rhombohedral AlZn$_3$ [#166], biaxially strained by +3% in the (0001) plane; hybrid DFT (HSE06) (remark: doubtful: differences from other cells or methods may come from unequal k-meshes, smearings or other settings); strain energy per atom: 12.41 meV per atom; direction-averaged in-plane stress σ$_{ip}$ (positive for tension): 3.845 GPa
monoclinic Y$_3$Sc$_2$InN$_6$ [#12], +2.4% uniaxial strain parallel to [010]; DFT (r2SCAN); strain energy per atom: 6.108 meV per atom; longitudinal stress in uniaxial tension (+) or compression (−): 5.896 GPa
Zn5Se4Te [I-4m2], -1% biaxial strain in the (100) plane; r2SCAN+D4; strain energy per atom: 1.762 meV per atom; direction-averaged in-plane stress σ$_{ip}$ (positive for tension): -1.207 GPa
Ca2LaNbO6 [R3], -2% biaxial strain in the (0001) plane; DFT (PBEsol); strain energy per atom: 8.909 meV per atom; direction-averaged in-plane stress σ$_{ip}$ (positive for tension): -5.085 GPa
trigonal CaScCu$_2$Pb$_2$ [#164], ε$_{biax}$ = +1.5% in the (0001) plane, all other strains zero; hybrid DFT (HSE06) (remark: doubtful); strain energy per atom: 5.118 meV per atom
AgSnGaF6 [P3], +3% biaxial strain in the (0001) plane; SevenNet-l3i5 (machine-learned potential); strain energy per atom: 6.036 meV per atom; direction-averaged in-plane stress σ$_{ip}$ (positive for tension): 2.025 GPa
monoclinic MgZn$_3$S$_2$Te$_2$ [#5], +1.6% strain along the [100] axis, no transverse cell relaxation; PET-OMat-S (machine-learned potential); strain energy per atom: 1.545 meV per atom; longitudinal stress in uniaxial tension (+) or compression (−): 1.206 GPa
trigonal SnCdTe$_2$ [#156], biaxially strained by -1.5% in the (0001) plane; r2SCAN+rVV10; strain energy per atom: 2.847 meV per atom; direction-averaged in-plane stress σ$_{ip}$ (positive for tension): -0.829 GPa
2H delafossite AgAlO$_2$, +3% strain along the [0001] axis, no transverse cell relaxation; DFT (r2SCAN); strain energy per atom: 14.55 meV per atom; longitudinal stress in uniaxial tension (+) or compression (−): 13.50 GPa
HfZr2TiO8 [Pm], +1% biaxial strain in the (001) plane; MACE-MPA-0+D3(BJ) (machine-learned potential); strain energy per atom: 1.116 meV per atom; direction-averaged in-plane stress σ$_{ip}$ (positive for tension): 0.874 GPa
orthorhombic Ta$_2$O$_5$ [#59], biaxially strained by +4.5% in the (001) plane; SevenNet-l3i5+D3(BJ) (machine-learned potential); strain energy per atom: 86.31 meV per atom; direction-averaged in-plane stress σ$_{ip}$ (positive for tension): 19.70 GPa
rhombohedral ordered CdS$_{0.5}$Se$_{0.5}$ [#160], biaxially strained by +1.5% in the (0001) plane; Stillinger-Weber (force field); strain energy per atom: 4.505 meV per atom; direction-averaged in-plane stress σ$_{ip}$ (positive for tension): 1.798 GPa
trigonal BaCa$_2$Br$_6$ [#162], +1.2% uniaxial strain parallel to [0001]; DFT (r2SCAN); strain energy per atom: 0.213 meV per atom; longitudinal stress in uniaxial tension (+) or compression (−): 0.154 GPa
Si2CSn [Fmm2], +3% biaxial strain in the (010) plane, other dimensions held; DFT (r2SCAN); strain energy per atom: 24.76 meV per atom; direction-averaged in-plane stress σ$_{ip}$ (positive for tension): 6.597 GPa
trigonal CdHgZn$_2$Se$_4$ [#156], [11$\bar{2}$0]–[1$\bar{1}$00] shear strain: +2.25%; Stillinger-Weber (force field); strain energy per atom: 1.215 meV per atom; τ: 0.684 GPa
hexagonal ordered Ge$_{0.5}$Si$_{0.5}$C [#187], -1% uniaxial strain parallel to [11$\bar{2}$0]; rev-vdW-DF2; strain energy per atom: 2.040 meV per atom; longitudinal stress in uniaxial tension (+) or compression (−): -4.258 GPa
tetragonal SnSe$_2$ [#122], -4.5% uniaxial strain parallel to [110]; DFT (PBEsol) (remark: doubtful: it relaxed to a cell whose proportions differ from the given one's by over 8%); strain energy per atom: 2.967 meV per atom; longitudinal stress in uniaxial tension (+) or compression (−): -0.839 GPa
MgAl$_2$O$_4$ spinel, +2.4% uniaxial strain parallel to [111]; MACE-MPA-0 (machine-learned potential); strain energy per atom: 5.750 meV per atom; longitudinal stress in uniaxial tension (+) or compression (−): 7.908 GPa
orthorhombic TiNi$_2$ [#63], -1% uniaxial strain parallel to [010]; DFT (r2SCAN); strain energy per atom: 0.675 meV per atom; longitudinal stress in uniaxial tension (+) or compression (−): -1.632 GPa
orthorhombic perovskite LaGaO$_3$, ε$_{biax}$ = +1.5% in the (001) plane, all other strains zero; DFT (PBEsol); strain energy per atom: 5.814 meV per atom; direction-averaged in-plane stress σ$_{ip}$ (positive for tension): 5.102 GPa
rhombohedral ordered Mg$_{0.2}$Cd$_{0.8}$Te [#160], +1.5% uniaxial strain parallel to [1$\bar{1}$00]; r2SCAN+rVV10; strain energy per atom: 0.931 meV per atom; longitudinal stress in uniaxial tension (+) or compression (−): 0.586 GPa
rhombohedral GeSbSe$_3$ [#148], -0.5% uniaxial strain parallel to [1$\bar{1}$00]; PET-OMat-S+D3(BJ) (machine-learned potential); strain energy per atom: 0.109 meV per atom; longitudinal stress in uniaxial tension (+) or compression (−): -0.256 GPa
FeSi-type RuSi, -1.5% uniaxial strain parallel to [001]; rVV10; strain energy per atom: 1.658 meV per atom; longitudinal stress in uniaxial tension (+) or compression (−): -2.679 GPa
h-BN, -0.75% uniaxial strain parallel to [1$\bar{1}$00]; DFT (LDA); strain energy per atom: 1.323 meV per atom; longitudinal stress in uniaxial tension (+) or compression (−): -6.488 GPa
tetragonal Be$_2$SnGeP$_4$ [#82], biaxially strained by -0.5% in the (001) plane; DFT (r2SCAN); strain energy per atom: 0.472 meV per atom; direction-averaged in-plane stress σ$_{ip}$ (positive for tension): -0.818 GPa
hexagonal SrMgAl$_4$ [#191], +1% uniaxial strain parallel to [11$\bar{2}$0]; SCAN (remark: doubtful: the k-mesh, or the interpolation on it, may be too coarse); strain energy per atom: -0.173 meV per atom; longitudinal stress in uniaxial tension (+) or compression (−): 0.169 GPa
GaBP2 [P-4m2], +1% uniaxial strain along [001]; DFT (r2SCAN); strain energy per atom: 0.988 meV per atom; longitudinal stress in uniaxial tension (+) or compression (−): 2.070 GPa
cubic HfNbCr$_4$ [#216], biaxially strained by +3% in the (110) plane; MACE-MPA-0 (machine-learned potential); strain energy per atom: 24.10 meV per atom; direction-averaged in-plane stress σ$_{ip}$ (positive for tension): 8.629 GPa
wurtzite CdS [P63mc], -0.5% uniaxial strain along [1-100]; PET-OMat-S (machine-learned potential); strain energy per atom: 0.094 meV per atom; longitudinal stress in uniaxial tension (+) or compression (−): -0.237 GPa
MgCd5S6 [Cm], -1.2% biaxial strain in the (010) plane; DFT (r2SCAN); strain energy per atom: 1.969 meV per atom; direction-averaged in-plane stress σ$_{ip}$ (positive for tension): -1.052 GPa
MgZn3Se3Te [P3m1], +0.5% biaxial strain in the (11-20) plane; DFT (PBEsol); strain energy per atom: 0.367 meV per atom; direction-averaged in-plane stress σ$_{ip}$ (positive for tension): 0.477 GPa
α-Bi$_2$SeO$_5$ [#39], +1.6% strain along the [001] axis, no transverse cell relaxation; rVV10; strain energy per atom: 1.467 meV per atom; longitudinal stress in uniaxial tension (+) or compression (−): 1.775 GPa